Computed values

Q: What does DFT (LDA) give for the fcc Cu Σ11 (113)[11̄0] symmetric tilt GB with Co at the boundary (occupying Cu lattice sites, 4.72 solutes per nm²) (remark: the solute's site lies off the boundary plane)?
A: The magnetic moment at the Co solute site is 1.10 Bohr magnetons.

Task: estimate the DFT (LDA) result for Co at the Σ9 (114)[1-10] symmetric tilt grain boundary in bcc W (substituting for W, 1.17 solute atoms per nm²) (remark: the functionals differ on the solute's moment).
Answer: magnetic moment at the Co solute site 0.00 Bohr magnetons

Q: What does DFT-PBEsol give for the Σ3 (111) symmetric tilt grain boundary about the [11̄0] axis in CsCl-type RuAl, with Co substituting for Al (number of solute atoms per unit GB area = 1.62 nm⁻²)?
A: The magnetic moment at the Co solute site is 1.39 Bohr magnetons.

Task: estimate the DFT-PBEsol result for the Σ3 (111) symmetric tilt grain boundary about the [11̄0] axis in CsCl-type NiAl, with Co substituting for Al (number of solute atoms per unit GB area = 1.76 nm⁻²).
Answer: magnetic moment at the Co solute site 1.21 Bohr magnetons

Task: estimate the DFT-PBEsol result for Co at the Σ7 STGB (boundary plane (213̄0), tilt axis [0001]) in hcp Ru (occupying Ru lattice sites, 3.28 solutes per nm²) (remark: the functionals differ on the solute's moment).
Answer: magnetic moment at the Co solute site 0.89 Bohr magnetons

Task: estimate the DFT-r2SCAN result for Co substituting for Si at the Σ3 (112)[1-10] symmetric tilt grain boundary in fluorite CoSi2 (number of solute atoms per unit GB area = 0.96 nm⁻²) (remark: the functionals differ on the solute's moment).
Answer: magnetic moment at the Co solute site 1.50 Bohr magnetons